Computed values

## rhombohedral InMo6S8 (R-3, No. 148)
r²SCAN results
crystal density: 5.65 g cm⁻³
E_hull (compound itself excluded from the hull): 13 meV per atom
cohesion energy: 4.76 eV/atom
D(EF): 0.48 per eV per atom

## tetragonal CuGa (P4/mmm, No. 123)
r²SCAN results
crystal density: 8.25 g cm⁻³
E_hull (compound itself excluded from the hull): 113 meV per atom
cohesion energy: 3.36 eV/atom
D(EF): 0.30 per eV per atom

## cubic Cs2Mg2W3O12 (P213, No. 198)
r²SCAN results
crystal density: 5.41 g cm⁻³
E_hull (compound itself excluded from the hull): -2 meV per atom
cohesion energy: 5.86 eV/atom

## hexagonal Ra2ScGaO5 (P-6m2, No. 187)
r²SCAN results
crystal density: 6.85 g cm⁻³
E_hull (compound itself excluded from the hull): 21 meV per atom
cohesion energy: 5.60 eV/atom

## cubic HfOs (Pm-3m, No. 221)
GGA-PBE results
crystal density: 17.66 g cm⁻³
cohesion energy: 8.07 eV/atom
D(EF): 0.15 per eV per atom

## tetragonal germanium monosulfide (P4/nmm, No. 129)
r²SCAN+D4 results
crystal density: 4.02 g cm⁻³
experimental value: GeS (amorphous): density 3.31 g/cm³

## CsCl-type cesium hydride
r²SCAN results
crystal density: 4.01 g cm⁻³
E_hull (compound itself excluded from the hull): 15 meV per atom
cohesion energy: 1.75 eV/atom
experimental value: CsH (Fm-3m): cohesive energy 82 kcal/mol (atomization energy per formula unit); CsH (rock salt, Fm-3m): density 3.42 g/cm³ (direct determination)

## tetragonal Zr3PbH5 (P4/nmm, No. 129)
r²SCAN results
crystal density: 7.18 g cm⁻³
E_hull (compound itself excluded from the hull): 42 meV per atom
cohesion energy: 4.03 eV/atom
D(EF): 0.26 per eV per atom